Compound	Space group	System	Functional	Result	expt.
hexagonal CdAg3	P6_3/mmc, #194	-	DFT-PBEsol	density of states within about 0.2 eV of the Fermi level 0.252 states/eV per atom	-
trigonal MgZnMo2N4	P-3m1, #164	uniaxial strain ε = -2.4% along [0001]	hybrid DFT (HSE06)	calculated band gap 1.2 eV	-
L12 FePd3	-	-	HSEsol	net moment 1.1 μB per atom	saturation moment per atom 1.06 μB (Cu3Au type, 300 K)
orthorhombic GaAlPAs	Pmm2, #25	ε_biax = +1.5% in the (100) plane	DD-RSH-CAM	calculated band gap 1.8 eV	-
tetragonal Hf4Fe3Co	P4/mmm, #123	-	MACE-MPA-0 (machine-learned potential)	energy of formation -0.3 eV per atom	-
La4AgZn2Al	C2/m	C2/m order	DFT-PBEsol	energy of formation -0.3 eV per atom	-
HgCdSTe	R3m	-1% biaxial strain in the (0001) plane	M08-SO	calculated smallest direct gap 1.534 eV	-
CaAuGa	Pnma	+3.6% shear strain between [001] and [100]	optPBE-vdW	density of states within about 0.4 eV of the Fermi level 0.501 states/eV per atom	-